First-principles data

According to PBEsol on r2SCAN geometries, phosphorus in place of an tantalum atom in amorphous Ni$_{50}$Ta$_{50}$ (mean over sites) (remark: not checked against measurements; a learned potential made the glass; only 2 sites gave a value; sites were chosen for an easy hop of the host's atom) has a migration barrier into a neighboring Ta vacancy of 0.80 eV.